DFT results

compound  space group  system  observed  theory  result
TaLaO4  P2/c  -  -  DFT (PBE)  formation enthalpy -3.2 eV per atom
PNH3Cl3  P-1  -  -  r2SCAN+D4  volume 18 Å^3/atom
Li3SiBO5  P21  -  -  r2SCAN meta-GGA  D_calc 2.72 g/cm3; energy relative to the most stable decomposition products 39 meV/atom; cohesive energy 5.61 eV per atom
VInO4  I-4  -  -  DFT (PBE)  formation enthalpy -2.0 eV per atom
Ta2O3Cl4  C2/m  -  -  r2SCAN+D4  formation enthalpy -2.3 eV per atom
ordered W0.75Mo0.25Si2  C222  -  -  r2SCAN meta-GGA  formation enthalpy -0.2 eV per atom
AgGeI3  P3m1  -  -  r2SCAN+D4  D_calc 5.21 g/cm3; energy relative to the most stable decomposition products 54 meV/atom
Ca2NI  P63/mmc  -  -  HSE06 hybrid DFT  calculated Eg 3.4 eV
Li5HS2  P63/mmc  -  -  DFT (PBE)  net magnetization 0.0 μ_B/atom
Sr2CaMgSn2  P21/m  -  -  HSE06 hybrid DFT  calculated Eg 0.1 eV
V2SrBaO6  Fm-3m  -  -  r2SCAN meta-GGA  incompressibility 192 GPa
Ni2Co7Mn3Ge4  R-3m  -  -  r2SCAN meta-GGA  D_calc 8.78 g/cm3; cohesive energy 4.46 eV per atom; DOS(EF) 0.306 per eV per atom
Nowotny–Juza ZnLiP  -  -  -  DD-RSH-CAM with spin-orbit coupling  calculated energy by which the lowest direct gap exceeds the band gap with the DD-RSH-CAM functional 0.90 eV
CeYSc2O6  Pmc21  -  -  r2SCAN+U  D_calc 5.43 g/cm3; energy relative to the most stable decomposition products 14 meV/atom
MgPb2TeO6  Fm-3m  -  -  r2SCANh  calculated minimum direct band gap 4.27 eV; D_calc 8.72 g/cm3; energy relative to the most stable decomposition products 8 meV/atom
InCsBr4  I-4  -  -  r2SCAN meta-GGA  ion-clamped dielectric constant (r²SCAN) 3.18
HfBr3  P63/mcm  -  -  r2SCAN+rVV10  D_calc 5.82 g/cm3
CoO2H2  C2/m  -  -  r2SCAN+rVV10  volume 9 Å^3/atom
Tl3PS4  P-421c  -  Tl3PS4 (K3PS4 type, Pnma): density = 6.04 g/cm³ (X-ray density, X-ray diffraction)  r2SCAN+rVV10  D_calc 5.98 g/cm3; energy relative to the most stable decomposition products 45 meV/atom; cohesive energy 3.33 eV per atom
SnFe5  F-43m  transition: Curie  -  PBE linear response, mean field  mean-field Curie temperature from linear-response theory 1254 K
PtRb4Ge4  I-4  -  -  DFT (PBE)  D_calc 3.80 g/cm3; energy relative to the most stable decomposition products 17 meV/atom; cohesive energy 2.85 eV per atom
Sr4Bi2O  I4/mmm  no spin  -  r2SCAN meta-GGA  formation enthalpy -1.7 eV per atom
V2Tl3Br9  P-3m1  -  -  r2SCAN+U+rVV10  net magnetization 0.0 μ_B/atom
AlInO3  R3c  -  -  DFT (PBE)  net magnetization 0.0 μ_B/atom
MnPbCs2F6  Fm-3m  -  -  r2SCAN+U, Reuss's bound at 300 K  KR (300 K, r2SCAN+U) 52.9 GPa
RbFeCl3  C2/c  -  -  r2SCAN+U  net magnetization 0.0 μ_B/atom
Cr2KCsTe4  R-3m  -  -  r2SCAN meta-GGA  elastic shear modulus 22 GPa; elastic modulus 54 GPa
YPtAl  Pnma  -  -  r2SCAN meta-GGA  volume 20 Å^3/atom
SrF2  P42/mnm  -  SrF2 (Fm-3m): formation enthalpy = -1216.3 kJ/mol, or -4.202 eV/atom (298 K)  r2SCAN meta-GGA  formation enthalpy -4.1 eV per atom
Ta2Mn2Ce3O12  P1  -  -  DFT (PBE)  maximum atomic magnetic moment μ_max 3.96 μ_B; saturation magnetization 0.00 T; magnitude of the spin polarisation P at the Fermi energy 0.0 %
OsBP5  Pc  -  -  r2SCAN meta-GGA  volume 14 Å^3/atom
Li9Cr2N7  R3  -  -  r2SCAN meta-GGA  formation enthalpy -0.7 eV per atom